Computed values

formula, system, method, remark, s-electron gain inside the atomic sphere vs. the same atom with no defect
a-InZnO (In:Zn = 1:5), "Zn atom (with a share of the trapped electrons; neighbours O at 1.94 and 2.06 Å; nearest metal Zn at 2.43 Å; 2.04 Å from the defect) at interstitial H (charge -1; as a hydroxyl; nearest metals Zn at 2.0 Å, Zn at 2.3 Å, Zn at 2.5 Å, Zn at 2.5 Å and Zn at 2.8 Å)", r2SCAN, "a learned potential made the glass; it may ionize in a larger cell; metals trap two of the electrons, and in HSE06 such forms are almost never as stable as charge +1", 0.20